Task: estimate the PBEsol+D3(BJ) result for a neutral indium-on-gallium antisite defect (In_Ga) (site 1 of 3) in monoclinic ordered In0.4Ga0.6P0.8As0.2 [Cm] (relative to the pure elements, supercell of 30 atoms) (remark: doubtful: it includes the strain energy of another functional's geometry).
Answer: defect formation enthalpy ΔH_f 0.2 eV

Q: What does DFT-HSE06 give for a neutral Se-on-Te antisite in Sn3TeSe3 [P21/m] (28-atom cell, from the pure elements) (remark: doubtful: it includes the strain energy of another functional's geometry)?
A: The defect formation enthalpy ΔH_f is -0.3 eV.

Task: estimate the r2SCAN+rVV10 result for neutral lithium at an interstitial site (Li_i) in orthorhombic ClKORb2 [Cmcm] (relative to the pure elements, supercell of 30 atoms) (remark: doubtful: it includes the strain energy of another functional's geometry).
Answer: defect formation enthalpy ΔH_f 0.2 eV

Q: What does DFT (LDA) give for a neutral germanium-on-tin antisite defect (Ge_Sn) (site 1 of 2) in rhombohedral ordered Sn0.25Ge0.75 [R3m] (in the germanium-rich limit, using a cell of 32 atoms) (remark: doubtful: it includes the strain energy of another functional's geometry)?
A: The defect formation enthalpy ΔH_f is 0.4 eV.

Task: estimate the r2SCAN-L result for a neutral palladium vacancy defect (Vac_Pd) (next to 8 Pd and 4 Te) in tetragonal Pd6TaTe [P4/mmm] (relative to the pure elements, supercell of 32 atoms) (remark: doubtful: it includes the strain energy of another functional's geometry).
Answer: defect formation enthalpy ΔH_f 0.3 eV

Task: estimate the DFT-HSE06 result for the neutral nitrogen self-interstitial (N_i) in orthorhombic Hf3N2O3 [Cmc2_1] (relative to the pure elements, supercell of 32 atoms).
Answer: defect formation enthalpy ΔH_f 1.8 eV

Task: estimate the DFT-PBEsol result for neutral boron at an interstitial site (B_i) in cubic ClCu6InO8 [Fm-3m] (relative to the pure elements, supercell of 32 atoms).
Answer: defect formation enthalpy ΔH_f -2.8 eV

Q: What does DFT-PBEsol give for a neutral tungsten vacancy defect (Vac_W) (8-fold site) in monoclinic Mo2Ta2W3 [C2/m] (relative to the pure elements, supercell of 28 atoms) (remark: doubtful)?
A: The defect formation enthalpy ΔH_f is 4.1 eV.